Computed values

Crystal	Space group	System	Theory	Remark	Change in relaxed work of separation per B atom (bulk-to-surface segregation energy, negative if embrittling) [eV]	Relative change in relaxed W_sep vs. the pure crystal [%]	Relaxed W_sep (total for the two surfaces) [J m⁻²]
MoSi2	I4/mmm	cleavage through a sheet of B on Si sites in the (001) plane, C11b structure, 2.44 B per nm² or 1 per 4 primitive cells of the plane, neutral cell, cut between atomic planes 1.33 Å apart, with Si outermost on both sides	r2SCAN meta-GGA	not checked against measurements	-1.17	-9.3	4.47